Relaxed structures from a DFT study of the reaction Ni(PF3)4* → Ni(PF3)3* + PF3* on Ni/Si-terminated NiSi(111) precovered with 5.2 Cl per nm²

They can include metastable forms and reference structures, such as a clean host or a free molecule. Learned potentials proposed many of the starting structures, and made any amorphous part.

A slab (Cl8Ni56Si64), relaxed in rev-vdW-DF2 with the first 68 atoms held:
128
Lattice="12.7812 0 0 -2.3901 12.0786 0 0 0 30" pbc="T T F"
Si 12.391 1.375 6
Si 5.402 4.395 6
Si 11.195 7.415 6
Si 4.207 10.434 6
Ni 7.761 0.351 6.214
Ni 0.773 3.371 6.214
Ni 6.566 6.391 6.214
Ni -0.422 9.41 6.214
Si 2.795 2.331 6.349
Si 8.588 5.351 6.349
Si 1.6 8.37 6.349
Si 7.393 11.39 6.349
Si 8.068 2.721 6.425
Si 1.08 5.741 6.425
Si 6.873 8.76 6.425
Si -0.115 11.78 6.425
Ni 10.09 1.681 6.56
Ni 3.102 4.701 6.56
Ni 8.895 7.721 6.56
Ni 1.907 10.74 6.56
Si 5.46 0.657 6.774
Si 11.253 3.677 6.774
Si 4.265 6.697 6.774
Si 10.058 9.716 6.774
Ni 4.741 2.824 7.511
Ni 10.534 5.844 7.511
Ni 3.546 8.863 7.511
Ni 9.339 11.883 7.511
Ni 1.213 1.257 7.78
Ni 7.007 4.277 7.78
Ni 0.018 7.296 7.78
Ni 5.811 10.316 7.78
Si 7.483 0.404 8.517
Si 0.494 3.424 8.517
Si 6.288 6.443 8.517
Si -0.701 9.463 8.517
Ni 8.646 2.4 8.731
Ni 1.658 5.42 8.731
Ni 7.451 8.439 8.731
Ni 0.463 11.459 8.731
Si 10.668 1.36 8.866
Si 3.16 1.75 8.942
Si 3.68 4.379 8.866
Si 8.953 4.77 8.942
Si 9.473 7.399 8.866
Si 1.965 7.789 8.942
Si 2.485 10.419 8.866
Si 7.758 10.809 8.942
Ni 5.182 0.71 9.077
Ni 10.975 3.73 9.077
Ni 3.987 6.749 9.077
Ni 9.78 9.769 9.077
Si 6.345 2.706 9.291
Si -0.643 5.725 9.291
Si 5.15 8.745 9.291
Si -1.838 11.765 9.291
Ni -0.167 1.853 10.028
Ni 5.627 4.873 10.028
Ni -1.362 7.892 10.028
Ni 4.432 10.912 10.028
Ni 9.087 0.286 10.296
Ni 2.099 3.305 10.296
Ni 7.892 6.325 10.296
Ni 0.903 9.345 10.296
Si 8.368 2.453 11.033
Si 1.38 5.472 11.033
Si 7.173 8.492 11.033
Si 0.185 11.512 11.033
Ni 2.554 7.484 11.203
Ni 3.706 1.442 11.263
Ni 9.532 4.476 11.32
Ni 8.337 10.518 11.262
Si 5.738 0.372 11.434
Si 11.028 0.809 11.413
Si 11.57 3.416 11.401
Si 4.566 6.411 11.408
Si 9.839 6.837 11.381
Si 10.354 9.442 11.426
Si 2.842 9.859 11.444
Ni 6.053 2.709 11.529
Si 4.044 3.8 11.451
Ni -2.128 11.78 11.521
Ni -0.894 5.777 11.623
Ni 4.861 8.776 11.564
Si 1.405 1.733 11.824
Si 7.207 4.734 11.771
Si 0.272 7.762 11.751
Si 6.047 10.77 11.76
Ni 6.487 6.946 12.589
Ni 7.634 0.877 12.719
Ni 0.684 3.94 12.698
Ni -0.546 9.935 12.722
Ni 9.943 2.315 12.849
Ni 2.954 5.369 12.812
Ni 8.761 8.359 12.816
Ni 1.762 11.404 12.853
Ni 11.524 0.345 13.549
Ni 4.595 3.472 13.631
Ni 10.232 6.404 13.553
Si 2.293 7.438 13.566
Ni 3.333 9.502 13.641
Si 7.971 10.363 13.648
Si 3.429 1.388 13.665
Si 9.115 4.339 13.676
Si 6.632 2.545 13.841
Si -1.559 11.596 13.826
Ni -0.111 7.561 13.902
Ni 5.649 10.642 13.922
Ni 1.091 1.732 14.045
Ni 6.826 4.751 13.96
Si 4.854 5.879 13.993
Si 5.255 8.399 13.959
Si 11.809 2.784 14.052
Si -0.748 5.227 14.053
Si 10.655 8.68 14.066
Si 3.647 11.769 14.134
Si 9.352 0.525 14.256
Si 2.425 3.651 14.277
Si 8.1 6.672 14.258
Si 1.137 9.603 14.268
Cl -0.025 6.215 15.888
Cl 5.752 0.327 16.129
Cl -0.318 2.285 16.076
Cl 10.363 9.215 16.082
Cl 9.159 0.889 16.294
Cl 2.567 4.057 16.32
Cl 7.716 6.978 16.285
Cl 0.962 9.896 16.313
